We ran LAK on r2SCAN geometries on an In atom (bonded to 4 O at 2.03 to 2.14 Å) in amorphous In-Zn mixed oxide with a molar In-to-Zn ratio of 2:1 (defect-free, quenched sample 5) (remark: such values missed their lab check, which had only other elements; a learned potential made the glass; the sign means little, as η is near 1) and found that its quadrupole coupling C_Q of ¹¹⁵In is -377 MHz. We ran HSE06 hybrid DFT on a pair made of Hf-site Sn and Hf-site W in monoclinic hafnium oxide (charge -2, spin 1, about C1 symmetry, nucleus: O with 1 W at 1.99 Å, 1 Hf at 2.04 Å and 1 Sn at 2.28 Å, 1.99 Å from the atom with the most spin) and found that its isotropic ¹⁷O hyperfine coupling a is 0.07 MHz, its axial ¹⁷O hyperfine coupling b (A∥ = a + 2b) is -2.67 MHz, its net spin on the atom (in its Voronoi cell) is 0.064 electrons and its net p spin on the atom (in its PAW sphere) is 0.017 electrons. When an O atom (bonded to 3 Hf at 1.97 to 2.08 Å; 3.0 Å from the defect's centre; 0.6 Å into the amorphous HfO2 from the SiO2/HfO2 interface nearest the channel's upper face) at an O vacancy (charge +2; 1.6 Å into the amorphous HfO2 from the SiO2/HfO2 interface nearest the channel's upper face) in a stack of HfO2/SiO2 on a (001)-oriented silicon substrate is calculated with HSE06 ΔSCF (remark: atoms' shifts narrowly missed their lab check; one small model of the interface; includes a wider rearrangement of the stack; atoms move off their sites; the defect has rebonded away from its first site; a final state kept from drawing electrons into an empty level; not converged with the cell's size), the core-level O 1s binding-energy shift (relative to the same atom without the defect) is 0.00 eV. When GaEt3 adsorbed on chlorinated rutile TiO2(110), with 2.6 terminal Cl and 2.6 bridging Cl per nm² (coverage 0.87 per nm², intact) is calculated with RPBE-D3//r2SCAN+rVV10 (remark: not checked against measurements; depends on the slab's thickness; at best metastable, as a reacted form is lower in r2SCAN+rVV10), the adsorption energy (negative if bound) is -1.08 eV. We ran HSE06 ΔSCF on r2SCAN+rVV10 geometries on an Al atom (in C2H6Al; bonded to 2 C, and to Si of the surface) of the adsorbed product of the step Si-H* + AlMe3 → Si-AlMe2* + CH4 on H-terminated Si0.5Ge0.5(100)-(2×1) (one H per dimer atom) (coverage 0.82 per nm²) (remark: not checked against measurements; one random arrangement of the alloy; the product may have lower forms) and found that its core-level Al 2p3/2 binding-energy shift (relative to Al bonded to 3 C in gaseous AlMe3) is -1.31 eV. We ran r2SCAN ΔSCF on Ca on Y's site next to Si on Y's site in cubic Y2O3 (Ia-3) (charge 0, on the Y site with 6 O at 2.25 to 2.33 Å, atom: Ca with 6 O at 2.26 to 2.78 Å, part of the defect) (remark: such values missed their lab check, which had only other elements) and found that its core-level Ca 2p binding-energy shift (relative to Ca on Y's site at charge -1) is 0.53 eV, its initial-state part of the Ca 2p shift (relative to Ca on Y's site at charge -1) is 0.58 eV and its final-state (screening) part of the Ca 2p shift (relative to Ca on Y's site at charge -1) is -0.05 eV. We ran HSE06-D3(BJ)//r2SCAN+rVV10 on the reaction CCl4(g) → CCl3* + Cl* (dissociative adsorption; CCl3 goes to the As atom and Cl to the Ga atom) at a threefold atom at the trench's edge and the dimer atom that it bears (bare Ga and bare As) on clean (001) surface of GaAs in the β2(2×4) structure (2.55 nm² cell) (remark: r2SCAN+rVV10 missed its lab check on barriers; a carrier lies partly on the slab's underside; a spin crossing wasn't calculated; a structure isn't fully relaxed; its electronic state is in doubt; the path was followed in a higher electronic state) and found that its activation barrier (from the adsorbed state) is 0.58 eV, its transition-state energy (relative to the separated reactants) is -0.08 eV, its reverse barrier is 2.38 eV and its overall barrier (largest rise from any state to a later one) is 0.58 eV. When Mo(CO)6* + O* → Mo(CO)5* + CO2* on Mo(321) (10.8 O/nm² precoverage) (1.67 nm² cell) is calculated with RPBE//rev-vdW-DF2 (remark: the barrier may be too high, as the path starts above the reactants' lowest state; it binds differently on the clean surface; the clean surface's cell may differ in width), the energy of the transition state less that on the clean surface, both relative to the gas is 6.11 eV. When a Cl atom (bonded to 2 Al of the surface) of reacted Si2Cl6 (split into Cl4Si2 (on Al and N) and 2 × Cl (on Al)) on pristine AlN (10-10) facet (coverage 1.08 per nm²) is calculated with r2SCAN ΔSCF on r2SCAN+rVV10 geometries (remark: its lab check passed, but had no case like this; other products may be lower), the core-level Cl 2p3/2 binding energy (from the vacuum level of the adsorbate-free surface, calibrated to one measured line) is 204.45 eV. We ran r2SCAN meta-GGA on a pair made of a Ge-site vacancy and interstitial H in hexagonal germanium dioxide (charge -3, C1 symmetry, local vibrational mode: the highest of 3, mainly a stretch of O-H) and found that its share of the mode's kinetic energy (on the defect's H) is 0.91, its share of the mode's kinetic energy (on an O 1.05 Å from the defect's H) is 0.09 and its angle of the motion from the c axis (for the defect's H) is 6 degrees. We ran RPBE//rev-vdW-DF2 on the reaction WOCl4(g) + 1/2 (CH3)2NNH2(g) → W(s) + CO(g) + 1/2 N2(g) + 4 HCl(g) (remark: this method missed its lab check, putting depositions too far uphill) and found that its electronic reaction energy is 2.79 eV, its reaction free energy with each gas at 1 bar (200 °C) is -0.36 eV, its reaction free energy with each gas at 1 bar (300 °C) is -0.92 eV and its reaction free energy with each gas at 1 bar (400 °C) is -1.48 eV. When a pair made of Si-site Al and Si-site Al in 4H-silicon carbide (in its lowest form at each charge) is calculated with r2SCAN meta-GGA (remark: the spin is unsure; not checked against measurements), the lowest principal value of the elastic dipole (positive if it expands the crystal) (charge 0) is 5.9 eV, the middle principal value of the elastic dipole (positive if it expands the crystal) (charge 0) is 8.2 eV and the highest principal value of the elastic dipole (positive if it expands the crystal) (charge 0) is 15.9 eV. When adsorbed atomic O on the (111) surface of cobalt (Co) (No. 225) (unreconstructed, with the B step (close-packed, with a triangular microfacet), on the vicinal (332) surface with terraces 11.3 Å wide, one O per 7.3 Å of step, with O in the terrace's middle, in an hcp hollow, bonded to 3 Co of the terrace) is calculated with r2SCAN+rVV10 on rescaled PBEsol geometries, the magnetic moment of O is 0.2 μB. When the reaction Ru(cymene)(tmm)* → Ru(cyclo[C(CH(CH3)2)CHCHC(CH2)CHCH])(tmm)* + H* on Ru(0001) precovered with 10.1 H per nm² (1.59 nm² cell, cymene: p-cymene, tmm: trimethylenemethane) is calculated with optB88-vdW//rev-vdW-DF2 (remark: the same calculation in rev-vdW-DF2 missed its lab check on clean surfaces' barriers; the search may have missed a lower arrangement of the layer), the activation barrier from the adsorbed reactant is 0.37 eV. When F on O's site next to Mg on Si's site in alpha-quartz SiO2 (P3221) (in its lowest form at each charge) is calculated with DD-r2SCAN (remark: the supercell may bias an open shell's anisotropy; not checked against measurements), the slope of the formation energy with tensile biaxial strain in the (001) plane (charge 0) is -46 meV/%, the slope of the formation energy with tensile strain under uniaxial stress along [100] (charge 0, minimum over orientations) is -27 meV/% and the slope of the formation energy with tensile strain under uniaxial stress along [100] (charge 0, maximum over orientations) is -5 meV/%. When an ordered monolayer of the alcohol C10H5F17O (R-OH → RO* + H*, R = 1H,1H,2H,2H-perfluorodecyl, H* on a surface anion) on unpassivated (10-10) face of wurtzite ZnO is calculated with r2SCAN+rVV10 on rev-vdW-DF2 geometries (remark: not checked against measurements; a small difference, which magnifies errors; at one density or more, protons moved, so the layer isn't quite the equation's product), the reaction energy per added molecule (on going from 1.99 to 2.39 per nm², negative if favourable) is -1.7 eV and the reaction energy per added molecule (on going from 2.39 to 2.98 per nm², negative if favourable) is -2.2 eV. We ran r2SCAN meta-GGA on non-polar orthorhombic (Pbcn) HfO2 with Sc on 6.25% of the cation sites and Mo on 3.12% of the cation sites (stress-free, one quasi-random Hf29Sc2MoO64 cell) (remark: not checked against measurements) and found that its shortest edge of the pseudocubic cell is 4.894 Å, its middle edge of the pseudocubic cell is 5.215 Å and its longest edge of the pseudocubic cell is 5.739 Å. When the aqueous cleavage of the Si-C bond of Si(OH)3-CF3 (a cluster model of a low-k film, as made or after a plasma) by F⁻ (3 further explicit waters, etchant at 1 mol/L, associative path) is calculated with LC-ωPBE-D3(BJ)/SMD//B3LYP-D4 (remark: this method missed its lab check), the Gibbs energy barrier at 25 °C (largest rise from the reactants or any minimum reached first) is 79.5 kJ/mol and the log10 of the Eyring rate per bond in s⁻¹ (25 °C, 1 mol/L of etchant) is -1.1. When an ordered monolayer of the phosphonic acid C10H6F17O3P (R-PO(OH)2 → RPO3H* + ½ H2, R = 1H,1H,2H,2H-perfluorodecyl) on clean rhenium (0001) surface (3.81 molecules per nm², 1 per cell) is calculated with rev-vdW-DF2 (remark: not checked against measurements), the reaction energy per molecule (from the uncoated surface and the gas, negative if favourable) is -2.79 eV, the reaction energy per area (from the uncoated surface and the gas, negative if favourable) is -10.6 eV/nm² and the work function of the uncoated surface is 5.27 eV. When a Ga atom (with a share of the trapped electrons; neighbours O at 1.86, 1.87 and 1.88 Å; nearest metal Ga at 2.51 Å; 1.58 Å from the defect) at an O vacancy (charge 0; the missing O was bonded to 2 Ga and 1 Zn; nearest metals Ga at 1.6 Å, Ga at 1.8 Å, Zn at 2.5 Å, Zn at 3.0 Å and Zn at 3.4 Å) in amorphous Ga-Zn oxide (Ga:Zn = 1:5) is calculated with HSE06 on r2SCAN geometries (remark: such values missed their lab check; a learned potential made the glass), the quadrupole coupling C_Q of ⁷¹Ga is -12.1 MHz and the field-gradient asymmetry η is 0.23. We ran rev-vdW-DF2 on an ordered monolayer of the phosphonic acid C8H19O3P (R-PO(OH)2 → RPO3H* + H*, R = octyl, H* on a surface anion) on adsorbate-free GaN(10-10) (2.43 molecules per nm², 2 per cell) (remark: not checked against measurements; protons moved, so the layer isn't quite the equation's product) and found that its reaction energy per molecule (from the uncoated surface and the gas, negative if favourable) is -5.60 eV and its reaction energy per area (from the uncoated surface and the gas, negative if favourable) is -13.6 eV/nm². When an AP-stacked bilayer of GaSe-structured InS with the AbbA BaaB stacking sequence (sites lettered from the bottom, anions in capitals) is calculated with rev-vdW-DF2 (remark: not checked against measurements), the valence band maximum relative to the vacuum above is -6.324 eV and the conduction band minimum relative to the vacuum above is -5.017 eV. When C2H4* → 2 CH2* on the Si-terminated HfSi(210) surface (b < c < a) is calculated with harmonic transition-state theory on rev-vdW-DF2 (remark: this method missed its lab check on barriers), the log10 of the forward rate constant in s⁻¹ (200 °C) is -0.1, the log10 of the forward rate constant in s⁻¹ (300 °C) is 2.0, the log10 of the forward rate constant in s⁻¹ (400 °C) is 3.4, the log10 of the backward rate constant in s⁻¹ (300 °C, per site at unit coverages) is -1.5 and the log10 of the reaction probability per collision from the gas (300 °C) is -6.6. When an F atom (bonded to Ti, and to Ti of the surface; one of 2 alike) of intact adsorbed TiF4 on pristine C54 TiSi2(001) (coverage 0.64 per nm²) is calculated with r2SCAN on r2SCAN+rVV10 geometries (remark: the thin slab distorts; the surface is metastable, as it has a lower form), the Bader charge of F (ground state) is -0.74 e, the Bader charge of F (with the core hole, counting its charge) is -0.04 e and the adsorbate's gain of Bader electrons with the core hole (which overstates the charge transfer) is 0.53.